Calculated properties

Within DFT-PBEsol, the (001) surface of Pt6AuCu5 [Immm] (11.6 Å film) is found to have a workfunction of 5.39 eV.

Within optPBE-vdW, InSn(11-20) surface [P-6m2, no. 187] (film thickness 9.7 Å) (remark: doubtful: it includes the strain energy of another functional's geometry) is found to have a γ_surf of 0.42 J/m^2.

A Zn atom occupying an Al lattice site (Zn_Al) (site 7 of 8) in Al8PAs3Sb4 [Pm, no. 6] (1 in every 16 substituted) was studied in DFT (r2SCAN) (remark: doubtful), where its substitution energy E_sub equals 0.63 eV.

A neutral interstitial H atom (H_i) in Au8Ag3In2 [Cmmm, no. 65] (26-atom host supercell) was studied in DFT (r2SCAN), where its density of states within about 0.4 eV of the Fermi energy equals 0.291 states/eV per atom.

Al substituting for Ni in HfNbNiGe2 [C2/m] (1 in 6) was studied in DFT (r2SCAN), where its a equals 9.782 Å, its lattice parameter b equals 3.871 Å, its length of lattice vector c equals 9.511 Å, its average distance from the dopant site to its 4 nearest neighbors equals 2.489 Å and its relative change in mean atomic volume equals 1.195 %.

Within TASK, MgCdHg2S4 [I-42m] is found to have an effective mass of electrons of 0.21 m0.

Within DFT (LDA), Nb substituting for Hf in Hf2Si [I4/mcm] (25% Nb) is found to have a density of states within about 0.4 eV of the Fermi energy of 0.440 states/eV per atom.

The (010) surface of Bi3InS6 [P21/m] (4.0 Å film) was studied in hybrid DFT (HSE06), where its calculated band gap equals 2.18 eV.

Within DFT (r2SCAN), Ta substituting for Cu in L12 AuCu3 [Pm-3m] (1 in 24) is found to have a density of states within about 0.4 eV of the Fermi energy of 0.368 states/eV per atom.

Within hybrid DFT (HSE06), YFe4As2(100) surface [P42/mnm, no. 136] (film thickness 7.1 Å) (remark: doubtful) is found to have a workfunction of 4.64 eV.

The (11-20) surface of ScCuSe2 [P3m1] (7.8 Å film) was studied in DFT (r2SCAN), where its γ_surf equals 0.56 J/m^2.

Co9B2Ge4 [I-42m] was studied in r2SCAN+rVV10, where its density of states within about 0.4 eV of the Fermi energy equals 0.591 states/eV per atom, its spin polarization P close to the Fermi level equals -30.43 % and its max. atomic spin moment m_s equals 0.952 μB.

Within PET-OMAD-S (machine-learned potential), Mg6Hg4SeSTe8 [Pm, no. 6] is found to have a largest normal-mode wavenumber at the simulation cell's Brillouin-zone center of 270.7 1/cm and an enthalpy of mixing ΔH_mix from the R3m end members Mg3Hg2STe4 and Mg3Hg2SeTe4 of -1.022 meV per atom.

Within hybrid DFT (HSE06), a P atom occupying an O lattice site (P_O) (site 4 of 5) in Bi2Se3O10 [C2/c, no. 15] (1 in every 20 substituted) is found to have a substitution energy E_sub of 4.11 eV.

A Bi atom occupying a Sn lattice site (Bi_Sn) (site 1 of 2) in SnSi3C2Ge2 [Pm, no. 6] (1 in every 4 substituted) was studied in BEEF-vdW, where its density of states within about 0.4 eV of the Fermi energy equals 0.140 states/eV per atom.

Pt2AuPd5 [I4/mmm] was studied in r2SCAN-L, where its density of states within about 0.4 eV of the Fermi energy equals 1.486 states/eV per atom.

Within DFT (r2SCAN), a Hf atom occupying a Sc lattice site (Hf_Sc) (site 1 of 2) in Sc8CuC4 [P-1, no. 2] (1 in every 16 substituted) is found to have a density of states within about 0.4 eV of the Fermi energy of 0.733 states/eV per atom.

Within HISS, a Pd atom occupying a Cu lattice site (Pd_Cu) in NbIrCu4 [F-43m, no. 216] (1 in every 16 substituted) is found to have a density of states within about 0.4 eV of the Fermi energy of 0.271 states/eV per atom.

Mn5NiS8 [I-4m2] was studied in DFT-PBEsol, where its a equals 6.704 Å and its length of lattice vector c equals 9.487 Å.

The (100) surface of VNiSi [Pnma] (11.8 Å film) was studied in DFT-PBEsol, where its workfunction equals 4.86 eV.

Ag2CdGeSeTe3(010) surface [Cm, no. 8] (film thickness 4.4 Å) was studied in DFT-PBEsol, where its conduction band minimum below the vacuum level equals 4.05 eV.

A neutral Ga vacancy in GaAlBN3 [P21] (36-atom cell) was studied in r2SCAN+D4 (remark: doubtful: the cell isn't fully relaxed), where its calculated maximum gap around the Fermi energy equals 3.217 eV and its calculated HOMO-LUMO energy gap ΔE_HL equals 0.202 eV.

Within DFT-PBEsol, ZrTiNb2N4(11-20) surface [P3m1, no. 156] (film thickness 6.0 Å) is found to have a workfunction of 3.77 eV.

A Si atom occupying a C lattice site (Si_C) in HfZr2CN2 [I4/mmm, no. 139] (1 in every 5 substituted) was studied in LAK (remark: doubtful: it includes the strain energy of another functional's geometry), where its substitution energy E_sub equals 3.90 eV.

The (110) surface of Ca4Au5In [P4/mmm] (7.6 Å film) was studied in hybrid DFT (HSE06), where its calculated band gap equals 0.00 eV.

Hf4Zr4Ir4Co3Ni [P-43m] was studied in hybrid DFT (HSE06) (remark: not the ground state), where its density of states within about 0.4 eV of the Fermi energy equals 0.429 states/eV per atom, its spin polarization P close to the Fermi level equals 21.80 %, its max. atomic spin moment m_s equals 1.911 μB and its enthalpy of mixing ΔH_mix from the F-43m end members HfZrIrCo and HfZrIrNi equals 1.671 meV per atom.

Within EAM (force field), Ti3Mo5(010) surface [C2/m, no. 12] (film thickness 6.7 Å) is found to have a γ_surf of 1.86 J/m^2.

A neutral Ge-on-W antisite (Ge_W) in TaWGe2Si2 [P4/mmm, no. 123] (24-atom host supercell) was studied in DFT-PBEsol, where its density of states within about 0.4 eV of the Fermi energy equals 0.324 states/eV per atom.

A neutral W-on-Mo antisite in W5Mo2 [R-3m] (28-atom cell, W-rich) was studied in DFT (r2SCAN), where its energy of formation equals 0.00 eV.

Within hybrid DFT (HSE06), B5P2As2Sb [R3m, no. 160] is found to have a calculated maximum gap around the Fermi energy of 0.942 eV and a calculated HOMO-LUMO energy gap ΔE_HL of 0.942 eV.

Within r2SCAN+D3(BJ), a sheet of InGaSe2 [P3m1] (1 layer) is found to have a cleaving energy of 0.25 J/m^2.

A Hg atom occupying an Au lattice site (Hg_Au) in Pd3AuBi6Sb2 [R-3, no. 148] (1 in every 4 substituted) was studied in DFT (r2SCAN), where its a equals 9.467 Å, its length of lattice vector c equals 12.05 Å, its average distance from the dopant site to its 6 nearest neighbors equals 2.967 Å and its relative change in mean atomic volume equals 0.755 %.